Calculated properties

compound, symmetry, functional, p-type Fermi-level pinning energy above the valence-band maximum [eV], depth of the n-type pinning level below the bottom of the conduction band [eV]
AlCdCuTe3, "C2221, orthorhombic", "the study of doping limits (r²SCAN, against HSE06's band edges)", 0.17, 0.892
ZnAlAsS, Pca21, "the study of doping limits (r²SCAN, against HSE06's band edges)", 0.62, 0.91